Computed values

Within HSE06-D3(BJ)//r2SCAN+rVV10, the etch step *OH + *OH → *O + H2O(g) (H2O forming from OH and a neighbouring OH; once the site has reacted with 2 HBr) on clean α-Al2O3(0001) surface (1.37 nm² surface cell) (remark: the initial surface may have a lower form) is found to have a theoretical thin-slab bandgap (before the etch step, surface states included) of 5.52 eV, a highest occupied level of the slab relative to the vacuum level before reaction of -7.80 eV and a LUMO level of the slab before the etch step (E_vac = 0) of -2.28 eV.

Within harmonic transition-state theory on RPBE//rev-vdW-DF2, CH3CHCH2(ads) → CH3CHCH(ads) + H(ads) on Al-terminated θ-phase CuAl2(001) is found to have a log10 kf(200 °C) in s⁻¹ of -1.3, a log10 kf(300 °C) in s⁻¹ of 1.2, a log10 kf(400 °C) in s⁻¹ of 3.0, a log10 of the reverse rate constant in s⁻¹ at 300 °C, per site at unit coverages of 1.5 and a log10 of the reactive sticking probability at 300 °C of -12.7.

Within r2SCAN-D4//ωB97X-D3(BJ), the gas-phase dissociative electron attachment e⁻ + MoO2Cl2(NHMe2) → MoOCl2(NHMe2) + O⁻ (remark: not checked against measurements; a ground state's spin is unsure) is found to have a thermodynamic energy threshold E_thr at 0 K of 4.48 eV.

Within DFT-r2SCAN, an O atom (neighbours Ga at 1.81 Å (which has 4 O), In at 2.11 Å (5 O), In at 2.16 Å (5 O); 2.61 Å from the defect) at an O vacancy holding one H (charge +1; as H on metal; the missing O was bonded to 1 In and 3 Ga; nearest metals Ga at 1.8 Å, In at 2.0 Å, Ga at 2.5 Å, Ga at 2.7 Å and Ga at 3.0 Å) in amorphous In-Ga-O with In:Ga = 1:1 (remark: such values missed their lab check; a learned potential made the glass) is found to have an electric quadrupole coupling constant C_Q of the O-17 nucleus of 5.84 MHz and an asymmetry parameter η of the electric field gradient tensor of 0.67.

Within r2SCAN + Boltzmann transport with a constant relaxation time, MgZr2 (space group R-3m) (r2SCAN-relaxed structure) (remark: this method missed its lab check on Hall coefficients for a constant mean free path; the mean Hall coefficient's sign depends on the scattering that is assumed; so anisotropic that a polycrystal's value can lie far from the mean) is found to have an ordinary Hall coefficient for B ∥ a and ωcτ ≪ 1 at 295 K (RH < 0 for electrons) of -6.90 ×10⁻¹⁰ m³/C, a normal Hall coefficient at 295 K in a weak magnetic field parallel to c (negative for n-type conduction) of -5.46 ×10⁻¹⁰ m³/C and an orientationally averaged weak-field ordinary Hall coefficient at 295 K of -6.42 ×10⁻¹⁰ m³/C.

the reaction CH2NC(CH3)NC* + O* → CHNC(CH3)NC* + OH* on Co(0001) was studied in RPBE//rev-vdW-DF2, where its E_act vs. separately adsorbed reactants equals 1.04 eV.

an isolated neutral Si–Ge atom pair (head-on impact, CM-frame energies, lowest electronic state obtained) was studied in scalar-relativistic Hartree-Fock (remark: not checked against measurements), where its classical turning point at 1 eV equals 1.815 Å, its classical turning point at 3 eV equals 1.699 Å, its classical turning point at 10 eV equals 1.477 Å, its classical turning point at 30 eV equals 1.213 Å, its classical turning point at 100 eV equals 0.916 Å and its classical turning point at 300 eV equals 0.696 Å.

an excess Ga atom dissolved in OSG (SiCOH) with 1 methyl : 3 Si (Fermi level at the middle of the band gap) was studied in DD-PBE0 on r2SCAN geometries (remark: not checked against measurements; the glass is a bond-switching model), where its stable charge state q equals 1 e.

ZrCp(NMe2)3 adsorbed on bare cubic TaN(100), distorted (intact molecule, surface coverage 0.65 nm^-2) was studied in vdW-DF2 (remark: the thin slab distorts; the surface is metastable, as it has a lower form), where its length of the shortest adsorbate-to-surface Zr-N bond equals 2.14 Å.

Within DFT-r2SCAN, an O atom (bonded to 3 In and 1 Zn; 3.40 Å from the defect) at interstitial H (charge -1; as a hydroxyl; nearest metals Ga at 2.4 Å, Zn at 2.5 Å, Zn at 2.9 Å, Zn at 2.9 Å and Ga at 3.1 Å) in amorphous InGaZnO4 quenched at 3 K/ps (remark: such values missed their lab check; a learned potential made the glass; metals trap two of the electrons, and in HSE06 such forms are almost never as stable as charge +1) is found to have an electric quadrupole coupling constant C_Q of the O-17 nucleus of 2.72 MHz and an asymmetry parameter η of the electric field gradient tensor of 0.54.

Within r2SCAN+rVV10, the reaction C2H4(g) → C2H4* (addition to dangling bonds; one C atom bonds to the bare site) at a bare C atom on otherwise H-covered diamond(001)-2×1 (neighbouring C site occupied by H, cell area 1.01 nm²) is found to have a C–C distance for the bond formed in the reaction, in the product of 1.57 Å.

GaN (wurtzite), Sc content 16.7% of cation sites ((0001) film, εxx = εyy = -3%, single SQS cell (Ga40Sc8N48), single ferroelectric domain) was studied in DFT-PBEsol (remark: not checked against measurements), where its piezoelectric coefficient e33 equals 0.52 C/m², its piezoelectric coefficient e31 equals -0.66 C/m², its piezoelectric coefficient e15 equals -0.46 C/m² and its clamped-film piezoelectric coefficient e31,f equals -0.84 C/m².

Within DD-PBE0 on HSE06 geometries, a defect pair of an O interstitial and an O interstitial (O_i–O_i) in ordered Hf0.5Zr0.5O2 (space group Pc) (polar orthorhombic phase, Hf and Zr in alternate (001) planes, charge -1, spin 1/2, about C1 symmetry, nucleus: Zr with 9 O at 2.04 to 2.82 Å, 2.1 Å from the atom with the most spin) (remark: this charge is never the stable one; the isotropic part lacks core polarization) is found to have an axial hyperfine parameter b of ⁹¹Zr (defined by A∥ = a + 2b) of -0.85 MHz.

Within TASK on r2SCAN geometries, InGaZnO4 in the R3m structure with 25% Nb occupancy of the Zn positions (dopant density 3.1×10²¹ cm⁻³) (crystal with separate Ga and Zn layers, neutral dopants in a periodic supercell, undoped r2SCAN lattice parameters, without SOC) (remark: not checked against measurements) is found to have a rigid-band EF − E_CBM of the pure host at equal electron concentration of 1.899 eV and a DOS at the Fermi level in the rigid-band approximation (undoped host, same electron density) of 3.3e+21 per eV per cm³.

The reaction Si-O + NH3 → Si-NH2 + H-O of one molecule with one Si-O bond in amorphous-phase SiO2 (typical-bond average, N = 3) was studied in rev-vdW-DF2 on r2SCAN+rVV10 geometries (remark: the same calculation in r2SCAN+rVV10 missed its lab check on reaction energies; a learned potential made the glass), where its ΔEr with respect to the isolated gas molecule and the empty glass host (exothermic if < 0) equals 0.94 eV.

the C11b WSi2 (-3 0 -1)/(5 -3 4) 45° asymmetric grain boundary was studied in DFT-r2SCAN, where its largest void radius, taken to atomic centers with no atomic radius subtracted equals 2.30 Å.

Within DFT-HSE06, GaN (wurtzite), Lu content 4.17% of cation sites (zero stress, one Ga46Lu2N48 special quasirandom structure (SQS)) (remark: not checked against measurements) is found to have a static dielectric tensor component ε11 = ε22 at constant strain (3 ∥ c) of 9.41 and an ε∥(0) for E ∥ c at fixed strain of 10.52.

Within DFT-PBEsol, the band of the antisymmetric C-H stretch of CH3 bonded to Si (6 modes per cell) at the reacting site after the step Si-H* + SiMe3(NMe2) → Si-SiMe3* + HNMe2 on (0001) face of 4H-SiC with each surface silicon capped by a single hydrogen atom (cell area 1.0 nm²) (remark: the product may have lower forms) is found to have an intensity-weighted ⟨ν̃_harm⟩ of 3035 cm⁻¹.

Within ωB97M-V//r2SCAN+rVV10, CF4 adsorbed on Si0.5Ge0.5(100), with OH on each dimer's Si and H on its Ge, on alternate sides of the row (coverage 0.82 per nm², intact) (remark: not checked against measurements; one random arrangement of the alloy) is found to have an adsorption energy, defined as E(adsorbate/surface) − E(surface) − E(free adsorbate) of -0.24 eV.

Within ωB97M-V/SMD//B3LYP-D4, the aqueous cleavage of the Si-O bond of Si(OH)2(O⁻)-OSiH3 (a cluster model of SiO2 in an alkali) by H3PO4 (3 further explicit waters, etchant at 1 mol/L, associative path) (remark: this method missed its lab check) is found to have an electronic energy ΔE of the prereaction complex referenced to the free reactants of -121.3 kJ/mol, an electronic energy of the first transition state (Si-O bond formation) relative to the separated reactants of -95.9 kJ/mol, an electronic energy ΔE of the addition intermediate referenced to the free reactants of -104.5 kJ/mol, a ΔE(TS2, Si–O cleavage + H transfer) vs. separated reactants of -67.2 kJ/mol and a ΔEel(separated reactants → product complex) of -116.9 kJ/mol.

Within RPA@PBEsol//r2SCAN+rVV10, RuCp2 adsorbed on aminated monoclinic HfO2(001), with 3.8 bridging NH2 and 3.8 bridging OH per nm² (intact molecule, surface coverage 0.95 nm^-2) (remark: not checked against measurements; the surface is metastable, as it has a lower form) is found to have an adsorption energy, defined as E(adsorbate/surface) − E(surface) − E(free adsorbate) of -0.48 eV.

Within DFT-HSE06, an Al substitutional on La (Al_La) in A-La2O3 (charge -1, spin 1/2, about Cs symmetry, nucleus: Al with 4 O at 1.79 to 1.81 Å, part of the defect, 3.92 Å from the atom with the most spin) (remark: the cell is far too small for this state; the isotropic part lacks core polarization) is found to have an isotropic component of the aluminum-27 hyperfine interaction of 16.3 MHz and an axial part b of the aluminum-27 hyperfine interaction (A∥ = A_iso + 2b) of 0.40 MHz.

the wet-etch step in which HCl in water breaks the Si–Si bond of the SiH3-SiH3 model of silicon (direct reaction with 1 M pre-associated etchant without forming an adduct, 3 extra explicit solvent waters) was studied in ωB97M-V/SMD//B3LYP-D4 (remark: this method missed its lab check), where its ΔE‡_elec(gas) contribution to ΔG‡ (25 °C) equals 98.1 kJ/mol, its continuum solvation term of the activation Gibbs energy ΔG‡ at 25 °C equals 0.4 kJ/mol, its ZPE contribution to ΔG‡ at 25 °C equals -3.7 kJ/mol, its thermal enthalpy term in the activation free energy at 25 °C equals 6.7 kJ/mol and its entropic barrier −TΔS‡ at 25 °C equals 30.0 kJ/mol.

Within HISS, V_O near the Al2O3/GaN(0001) interface (N-face (000-1) GaN/a-Al2O3 interface 2, site 4.7 Å into the Al2O3, bonded to 3 Al, EF = E_VBM of GaN, μ from O2 molecules) (remark: one site in one model; not checked against measurements) is found to have an E_form(q = +1) of 3.07 eV and an E_form(q = 0) of 6.55 eV.